Computed values

PBEsol run on Zn3Se2S (I-4m2) finished: volume = 21 Å³/atom
PBEsol run on Al3B2As5 (11-20) surface (R3m), slab thickness = 7.5 Å finished: electron affinity = 4.5 eV
PBEsol run on Co5Si (110) surface (P4/mmm), slab thickness = 9.1 Å finished: net spin moment = 1.1 μ_B/atom
HSE06 run on In3Zn8La3 (C2/m) finished: density of states within about 0.4 eV of the Fermi energy = 0.413 states/eV per atom
r2SCAN run on Bi2Zn2Ba (I4/mmm), neutral V_Bi defect, cell size N_atoms = 25 finished: density of states within about 0.4 eV of the Fermi energy = 0.261 states/eV per atom
PET-MAD-S 1.6 (machine-learned potential) run on AlZnMg6 (C2/m), Li_Zn defect, on 1 of 4 sublattice sites finished: energy of substitution = -0.1 eV
HSE06 run on GdH3 (gadolinium trihydride) (P-3c1), neutral Li_i defect, cell size N_atoms = 24 finished: density of states within about 0.4 eV of the Fermi energy = 0.068 states/eV per atom, net magnetic moment of the simulation cell (spin only) = 42.44 Bohr magnetons, largest local spin magnetic moment μ_spin = 6.907 Bohr magnetons
HSE06 run on La4Ga2Al (R-3m) finished: density of states within about 0.4 eV of the Fermi energy = 0.763 states/eV per atom
HSE06 run on Al6AsSb5 (Cm) finished: unit-cell edge length a = 18.73 Å, unit-cell parameter b = 4.308 Å, unit-cell edge length c = 8.620 Å
r2SCAN run on InGaAl5P7 (R3m), neutral Al vacancy (site 2 of 5), 42-atom cell (remark: doubtful) finished: net magnetic moment of the simulation cell (spin only) = 1 Bohr magnetons, largest local spin magnetic moment μ_spin = 0.111 Bohr magnetons
PBEsol run on KBH4 (potassium borohydride) (P42/nmc), (100) slab, slab thickness = 4.6 Å finished: surface energy per unit area = 0.2 J m-2
HSE06 run on wurtsalt ZrZnN2 (11-20) surface, slab thickness = 4.9 Å finished: surface energy per unit area = 1.6 J m-2